the reaction SiH3CH3* → SiH2CH3* + H* on Ni-terminated δ-Ni2Si(100) (axes b < a < c) precovered with 2.9 PF3 per nm² (1.05 nm² cell) was studied in harmonic transition-state theory on RPBE//rev-vdW-DF2 (remark: the layer rearranges into a higher form than its reference, and a lower one may exist), where its base-10 logarithm of the per-site reverse rate constant in s⁻¹ at 300 °C and unit coverages equals 7.3 and its log10 of the reactive sticking coefficient at 300 °C, neglecting site blocking by the layer equals -0.3.

Within PBEsol on r2SCAN geometries, the recoil ejection of AlCl from the surface of rearranged form of amorphous Al2O3 with OH, then modified (OH replaced by Cl: 5.4 per nm²) (kick along the outward normal to the group fragment of 1 Al and 1 Cl as a whole with ligands that it shared with its neighbours, which has 3 Al-O and 1 Cl-Al bonds to the surface and whose Al lies 3.80 Å below the highest atom, 1.11 nm² cell at 0 K) (remark: not checked against measurements; a learned potential made the glass) is found to have a frozen-atom removal energy (to take neutral fragment of 1 Al and 1 Cl far away with every atom frozen) of 11.69 eV.

Within r2SCAN+rVV10, a surface Hf atom (bonded to 4 O, and to 2 Cl of the adsorbate; 0.8 Å below the adsorbate-free surface's top heavy atom) beside reacted TaCl5 (split into Cl4Ta (on Hf and O) and Cl (on Hf)) on bare monoclinic HfO2(001) (coverage 0.95 per nm²) (remark: the surface is metastable, as it has a lower form; other products may be lower) is found to have a shortest Hf–O bond of 1.92 Å, a Hf-O bond length (max) of 2.15 Å, a distance from Hf to the nearest Cl atom of the adsorbate of 2.56 Å and a max. Hf-Cl bond length (substrate-adsorbate) of 2.84 Å.

Within RPBE//rev-vdW-DF2, the reaction SiCl3OCH(CH2N(CH3)2)(CH3)* ⟶ SiCl2OCH(CH2N(CH3)2)(CH3)* + Cl* on a NiSi(010) slab terminated by Ni and Si (cell axes ordered b < a < c) (remark: not checked against measurements; the surface itself rearranges; may include a sideways shift of the top layer, which this method favours) is found to have a ΔE_rxn (species adsorbed separately) of -0.81 eV.

a freestanding (001)-oriented monoclinic ZrO2 (P21/c) thin film with a thickness of 6 cation layers (2×1 cell with bare faces: 1 Ti substituted for Zr, 54 Å² cell, dopant layer = 2nd cation layer from the surface) was studied in one-shot HSE06 on r2SCAN+rVV10 orbitals and geometries (remark: the same calculation in r2SCAN+rVV10 missed its lab check), where its E_segr relative to Ti in the middle of the slab (negative means segregation is preferred) equals -0.270 eV per Ti.

Within RPBE//rev-vdW-DF2, cyclo[CHCHCHCHCHCHCHCH] on Al/Cu-terminated (001)-oriented η2-CuAl (axes chosen so that b < c < a) (remark: the same calculation in rev-vdW-DF2 missed its lab check on binding energies) is found to have a harmonic ΔG_ads at 200 °C, 10 Pa of 0.22 eV, a harmonic ΔG_ads at 300 °C, 10 Pa of 0.50 eV and a harmonic ΔG_ads at 400 °C, 10 Pa of 0.77 eV.

Ga/V co-substituted Pca2₁ ZrO2 (Ga on 9.38% of cation sites, V on 9.38% of cation sites) (cell and ions relaxed to zero stress, single Zr26Ga3V3O64 SQS cell) was studied in r2SCAN+rVV10 (remark: not checked against measurements; the polar phase is strongly distorted), where its calculated band gap E_g (counting any defect levels) equals 2.24 eV.

The band of the skeletal bend at CH bonded to two C and O (mixed with the skeletal bend at Hf bonded to five O; the lower in wavenumber of 2 such; one mode per cell) at the reacting site after the step O-H* + Hf(OiPr)4 → O-Hf(OiPr)3* + iPrOH on α-cristobalite SiO2(101) surface with 4.9 single silanol groups per nm² (in-plane cell area of 1.6 nm²) was studied in PBEsol (remark: not checked against measurements; another conformer than in r2SCAN+rVV10; the product may have lower forms; rough, from few k-points), where its I_IR per cell (in-plane, x + y) equals 8.6 km/mol.

the V_N + 2H defect close to the Al2O3/Al0.25Ga0.75N(0001) interface (1.5 Å inside Al0.25Ga0.75N from interface 1, Al2O3/Al0.25Ga0.75N on the (0001) Ga face) was studied in HSE06 (remark: one site in one model; the defect moves or rebonds away from this site; includes a wider rearrangement of the stack; a lower state of another sort isn't counted; an unsure charge correction; its depth differs with its charge; not checked against measurements), where its binding energy of 2 H relative to free atoms (positive = bound), in charge state +3 before and after equals 3.89 eV and its dissociation energy into 2 free H atoms, Fermi level at midgap of Al0.25Ga0.75N equals 3.89 eV.

Within r2SCAN, polar orthorhombic (Pca21) Hf0.5Zr0.5O2 with La on 6.25% of the cation sites, Gd on 6.25% of the cation sites and compensating vacancies on 3.12% of the O sites (stress-free, one quasi-random Hf14Zr14La2Gd2O62 cell, lowest unconstrained path found for polarization reversal in 32 formula units) (remark: not checked against measurements) is found to have an energy barrier for polarization reversal of 81.8 meV per formula unit.

Within PBEsol, nickel at the coincidence-lattice interface between the (111) face of Cu and the (0001) face of Ti (areal solute density 1/0.66 nm⁻², commensurate 4:3 surface cells, θ = 30°, ε(Ti) = -0.6%, -0.6%) (remark: the same calculation in r2SCAN missed its lab check; an idealized interface, with no sites tried inside the Ti; the conductor would break within itself first) is found to have a ΔW_sep per solute atom (Rice-Wang), solute on the Cu fracture surface, negative for embrittlement of 0.32 eV.

A nearest-neighbor Al_{C}–C_{i} pair in C in No. 227 (charge 0, spin 1/2, about C1 symmetry, nucleus: C with 4 C at 1.42 to 1.57 Å and 1 Al at 2.24 Å, 2.2 Å from the atom with the most spin) was studied in DD-PBE0 on HSE06 geometries, where its carbon-13 contact hyperfine coupling equals 56.4 MHz, its ¹³C anisotropic hyperfine parameter b (A∥ = a + 2b) equals 4.63 MHz and its local spin population from Voronoi analysis equals 0.034 electrons.

An O atom (bonded to 1 In and 2 Ga; 1.59 Å from the defect) at an O vacancy (charge +2; the missing O was bonded to 3 Ga; nearest metals Ga at 1.8 Å, Ga at 2.3 Å, Ga at 2.4 Å, Ga at 2.5 Å and In at 3.5 Å) in amorphous InGaO_x (In/Ga = 1/5) was studied in r2SCAN (remark: not checked against measurements; a learned potential made the glass; without the cell's charged background, about 0.2 eV higher per unit of positive charge; with the core hole its sign may differ), where its O 1s binding energy shift without final-state effects, relative to the O average in the defect-free film equals 0.81 eV and its initial-state contribution to the O 1s binding energy shift, referenced to the same atom with no defect present equals 0.90 eV.

the Ta-decorated Σ17 (410)[001] symmetric tilt GB in face-centred cubic Cu (substitutional solute on the Cu site, 3.79 atoms nm⁻²) was studied in r2SCAN + Landauer transport (remark: this method missed its lab check on pure metals' clean boundaries; may not be converged), where its additional specific resistance due to the solute equals 0.443 fΩ m², its resistance–area product (RA) equals 0.572 fΩ m², its average electron reflection coefficient equals 39.4 % and its Landauer conductance divided by cross-sectional area equals 0.6886 ×10¹⁵ S/m².

Within r2SCAN, a nearest-neighbor In_{Ge}–In_{Ge} pair in Ge (0 charge state, lattice parameters fixed at experimental values) is found to have a q_Bader(Ge) averaged over 6 atoms 3.2 Å from the defect center of -0.13 e, a q_Bader(Ge) averaged over 2 atoms 4.3 Å from the defect center of 0.01 e, a q_Bader(Ge) averaged over 4 atoms 5.0 Å from the defect center of 0.00 e and a q_Bader(Ge) averaged over 2 atoms 5.1 Å from the defect center of 0.01 e.

Within r2SCAN, V_N near the SiO2/Al0.25Ga0.75N interface on the polar faces of Al0.25Ga0.75N (3.2 Å into the Al0.25Ga0.75N from interface 2, the N face, (000-1), of Al0.25Ga0.75N against SiO2, at a site bonded to 2 Al + 2 Ga, Fermi level at the VBM of Al0.25Ga0.75N, against N2 molecules) (remark: one site in one model; includes a wider rearrangement of the stack; not checked against measurements) is found to have a formation energy (q = +3) of 0.26 eV and a formation energy (q = +2) of 0.93 eV.

The reaction Si-H* + Si2Cl6 → Si-Si(SiCl3)Cl2* + HCl (ligand exchange on a hydrogen-ended surface; SiCl3 = trichlorosilyl) on Si(110), with one H on each top Si atom (1.25 nm² cell) was studied in r2SCAN+rVV10 (remark: its k-points omit Γ, so the gap may be too wide), where its position of the slab's highest filled level on the vacuum scale prior to the reaction step equals -5.31 eV, its vacuum-referenced LUMO level of the slab prior to the reaction equals -3.23 eV and its vacuum-aligned highest occupied eigenvalue of the slab in the final state without any gas-phase product equals -5.78 eV.

hydrolysis of the Si–O bond in the SiO2 cluster model SiF3-OSi(OH)3 by H2O in aqueous solution (6 additional explicit water molecules, pure water, associative pathway, not the lowest one found) was studied in PBE0-D3(BJ)/SMD//B3LYP-D4 (remark: this method missed its lab check; rough, as a constrained structure stands in for a saddle), where its ΔG‡ at 25 °C (maximum rise in G from the reactants or any prior minimum) equals 32.7 kJ mol⁻¹.

the reaction Ru(C2H5)Cp(CO)2* → Ru(CH3CH)Cp(CO)2* + H* on Ru(10-15) precovered with 8.9 O per nm² (in-plane cell area 1.69 nm²) was studied in rev-vdW-DF2 (remark: this method missed its lab check on clean surfaces' barriers; the layer has a lower arrangement that the search missed; the layer rearranges into a higher form than its reference, and a lower one may exist; the search may have missed a lower arrangement of the layer; it binds differently on the clean surface), where its change in transition-state energy from the clean surface, with both energies relative to the gas equals 1.78 eV.

Se on O's site in monoclinic ZrO2 in P21/c (on the O site with 4 Zr neighbours at a mean 2.21 Å, net spin 0 μB at charge +4 and 1 μB at charge +3, in a metastable form at charge +3) was studied in DD-r2SCAN (remark: it has rearranged away from the named sites; one charge is never the lowest (negative U); the host also self-traps holes; such values missed their lab check), where its vertical luminescence energy for valence-band hole capture, initial defect charge +3 equals 0.89 eV and its vertical absorption energy for exciting a valence band electron to the defect at charge +4 equals 5.02 eV.

Within HSE06 on r2SCAN geometries, an O atom (bonded to 3 In; to 4 In without the defect; 3.70 Å from the defect) at interstitial H (charge +1; as a hydroxyl; nearest metals Zn at 2.4 Å, Zn at 2.5 Å, In at 2.5 Å, Ga at 2.7 Å and In at 2.7 Å) in amorphous In-Ga-Zn oxide (In:Ga:Zn = 2:1:3) (remark: such values missed their lab check; a learned potential made the glass; includes a lasting rearrangement of the glass) is found to have a C_Q (e²qQ/h) of ¹⁷O of 4.86 MHz.

Random substitution of copper by nickel in Al2Cu in No. 140 (24.8 defects per 100 lattice sites, i.e. 74% of the Cu sublattice) was studied in PBEsol, where its shortest Cu–Cu distance equals 2.33 Å, its minimum Cu–Ni nearest-neighbor distance equals 2.35 Å, its minimum Cu–Al nearest-neighbor distance equals 2.49 Å, its shortest Ni–Ni distance equals 2.38 Å, its minimum Ni–Al nearest-neighbor distance equals 2.43 Å and its shortest Al–Al distance equals 2.70 Å.

gaseous GaBr3(NCMe) (name: (acetonitrile)tribromogallium) was studied in binary-encounter-Bethe (BEB) theory on G0W0 levels//ωB97X-D3(BJ) (remark: not checked against measurements), where its E(σ_max) for electron-impact ionization equals 66 eV.

bare 4H-SiC(11-20) with adsorbed CO (undissociated, 0.93 molecules/nm²) was studied in HSE06-D3//r2SCAN+rVV10 (remark: the same calculation in r2SCAN+rVV10 missed its lab check), where its energy of adsorption, negative when adsorption is favorable equals -1.35 eV.

Within HSE06-D3(BJ)//r2SCAN+rVV10, the reaction GaCl3(g) → GaCl2* + Cl* (dissociative adsorption; GaCl2 goes to the P atom and Cl to the Ga atom) at two bonded surface atoms (bare Ga and bare P) on clean GaP(110) (1.25 nm² cell) (remark: its k-points omit Γ, so the gap may be too wide) is found to have a calculated thin-slab band gap with surface states for the starting surface of 2.34 eV, a position of the slab's highest filled level on the vacuum scale prior to the reaction step of -6.03 eV, a vacuum-referenced LUMO level of the slab prior to the reaction of -3.69 eV, a calculated E_gap (thin slab, incl. surface states, TS) of 2.38 eV and a calculated energy gap of the thin slab including surface states with the products bound to the surface of 2.44 eV.

A nearest-neighbor Al_{Si}–H_{i} pair in zircon-type HfO4Si (charge -1, spin 1/2, about C1 symmetry, nucleus: Si with 4 O at 1.63 to 1.64 Å, 1.95 Å from the atom with the most spin) was studied in DD-PBE0 on HSE06 geometries (remark: this charge is never the stable one; the isotropic part lacks core polarization), where its ²⁹Si Fermi contact term equals 25.7 MHz and its ²⁹Si anisotropic hyperfine parameter b (with A∥ = a + 2b) equals -1.58 MHz.

An O atom (bonded to 2 Si of the surface) of reacted N2O (split into N2 (with no bond to the surface) and O (on Si)) on Si0.5Ge0.5(100) with all dimers as OH–Si–Ge–H, alternating in orientation along the row (areal coverage of 0.82 per square nanometer) was studied in r2SCAN+rVV10 (remark: one random arrangement of the alloy; other products may be lower), where its shortest O(adsorbate)–Si(surface) bond length equals 1.63 Å, its O-Si bond length to surface (max) equals 1.65 Å and its height above the topmost non-hydrogen atom of the adsorbate-free surface equals -1.5 Å.

A free-standing (110) slab, 1.46 nm thick, of Al2Pt in No. 225 (thickness of 7 atomic planes) was studied in PBEsol on rescaled r2SCAN geometries (remark: not checked against measurements), where its energy per atom relative to the bulk crystal at 0 K equals 0.222 eV atom⁻¹ and its excess energy normalized by the nominal surface area at 0 K equals 1.52 J/m^2.

Within r2SCAN on PBEsol geometries, random substitution of tantalum by nickel in Ta in No. 229 (3.0 for every 100 atomic sites of the perfect crystal) is found to have a DOS at E_F of 1.1 states/(eV atom).

Within binary-encounter-Bethe (BEB) theory on Hartree-Fock orbitals with an ωB97M-V threshold, gaseous SiMe3(CH2tBu) (name: trimethyl(neopentyl)silane) (remark: this method missed its lab check) is found to have a peak electron-impact total ionization cross section (TICS) of 25.1 Å².

A nearest-neighbor O_{N}–O_{N} pair in AlN (charge -1, spin 1/2, about C1 symmetry, nucleus: O with 3 Al at 1.80 to 1.91 Å, part of the defect, 1.91 Å from the atom with the most spin) was studied in HSE06 (remark: this charge is never the stable one), where its a_iso(¹⁷O) equals -9.37 MHz, its anisotropic ¹⁷O hyperfine coupling constant b (A∥ = a + 2b) equals -5.25 MHz, its ¹⁷O quadrupole coupling constant equals 2.97 MHz, its asymmetry parameter of the electric-field-gradient (EFG) tensor equals 0.54, its local spin population from Voronoi analysis equals 0.026 electrons and its site-projected net spin of s character (PAW sphere) equals 0.001 electrons.

an adsorbed Au monomer at a type-B step (triangular microfacet) on Ag(111) was studied in PBEsol, where its energy change for attachment to the step from the lower terrace, relative to the terrace site equals -0.625 eV.